Computed values

transition-state theory on optB88-vdW//r2SCAN+rVV10 (no better than guessing on published processes) predicts that the initial uptake of MoCl5 after the inhibitor aniline (100 Pa; a full layer wherever it stays) on bare Mo(110) versus amorphous SiO2 with 4.1 F per nm² (precursor partial pressure 10 Pa) (remark: r2SCAN+rVV10 missed its lab check on sticking probabilities; first steps on ideal surfaces, not a film's selectivity; one patch of a glass that a learned potential made; the limits are for a further step that takes 1 s or no time; the slab has a lower form; this approach missed its lab check on selectivity) has a lower limit of log10 of the uptake rate on Mo(110) over that on fluorinated SiO2 (250 °C) of 9.8, a lower limit of log10 of the uptake rate on Mo(110) over that on fluorinated SiO2 (400 °C) of 7.4, a lower limit of log10 of the uptake rate on Mo(110) over that on fluorinated SiO2 (550 °C) of 6.1, a upper limit of log10 of the uptake rate on Mo(110) over that on fluorinated SiO2 (250 °C) of 13.0, a upper limit of log10 of the uptake rate on Mo(110) over that on fluorinated SiO2 (400 °C) of 14.1 and a upper limit of log10 of the uptake rate on Mo(110) over that on fluorinated SiO2 (550 °C) of 12.9.